Calculations on SiAs12O20 in I-4 with HSEsol yield a magnetization M of 0.00 μ_B/atom. With HSE06 hybrid DFT, we obtain for MgSi2P2Cl2 in R-3m a calculated smallest direct gap of 2.70 eV. With r2SCAN meta-GGA, we obtain for V3Be7Si2 in R3m a mass per unit volume of 3.81 g/cc, a decomposition energy (negative if stable) of 89 meV per atom, a cohesive energy Ec of 4.42 eV/atom and an electronic DOS g(EF) of 0.33 per eV per atom. With r2SCAN meta-GGA, we obtain for Rb2TlGaTe4 in I-42m a G-modulus of 10 GPa and a modulus of elasticity of 26 GPa. With r2SCAN+rVV10, we obtain for Cs2Si2Te2S3 in P213 a compression modulus of 11 GPa. With r2SCAN+rVV10, we obtain for ordered Cd0.75Zn0.25Te in P-43m a magnetization M of 0.00 μ_B/atom. With HSE06 hybrid DFT, we obtain for CsAg3Hg2SnAs4Te2Se10 in C2 a calculated Eg of 1.54 eV. Calculations on CuAl3SiAs4Se(1-30) in P1 with r2SCAN meta-GGA yield a specific surface energy of 0.77 J/m2. Calculations on Zr3O4S2 in I4/mmm (temperature: 300) with Boltzmann equation in PET-MAD, on a structure that the potential relaxed and DFT didn't yield a directionally averaged lattice contribution to the thermal conductivity at room temperature (MLFF + BTE) of 9.95 W/(m·K), a MLIP-BTE lattice thermal conductivity κL in the best-conducting direction at room temperature of 12.21 W/(m·K), a κL along the lowest-κ direction at room temperature (MLIP, BTE) of 5.42 W/(m·K), a ratio of maximum to minimum directional lattice thermal conductivity at room temperature from the Boltzmann transport equation with a machine learning interatomic potential of 2.25, a Tr(κL)/3 of the isotope-pure crystal at room temperature from the phonon Boltzmann equation with an ML interatomic potential of 10.09 W/(m·K) and a MLIP-predicted mean relative line width of the phonon modes at room temperature from the Peierls-Boltzmann equation of 1.97 %. Calculations on ordered Ga0.75Al0.25As in P3m1 with r2SCAN+rVV10 yield a compression modulus of 75 GPa. With HSE06, on the structure from r2SCAN+U, we obtain for Na2NiTiO4 in P2/c an ε∞ of 3.85. Calculations on Sc3O in P6322 with r2SCAN meta-GGA yield a mass per unit volume of 3.52 g/cc, a decomposition energy (negative if stable) of 33 meV per atom and an electronic DOS g(EF) of 0.91 per eV per atom. With HSE06 hybrid DFT, we obtain for LaAgO2 in P2/c a calculated smallest direct gap of 3.01 eV, a mass per unit volume of 6.32 g/cc and a decomposition energy (negative if stable) of 34 meV per atom. Calculations on Be2GeO4 in Pmn2_1 with r2SCAN meta-GGA yield an atomic volume of 9.3 Å3/atom. Calculations on PtSnSe4 in P-3m1 with HSE06+D3 yield a calculated smallest direct gap of 1.34 eV, a mass per unit volume of 7.95 g/cc and a decomposition energy (negative if stable) of 28 meV per atom. Calculations on PbSn2GeTe4 in Cm (temperature: 600, doping: 19) with scattering in proportion to the density of states in r2SCAN yield a S (ne = 10¹⁹ cm⁻³, T = 600 K, τ⁻¹ ∝ DOS) of -211 uV/K and a thermopower at 600 K for 10¹⁹ cm⁻³ hole doping with a scattering rate proportional to the density of states of 175 uV/K.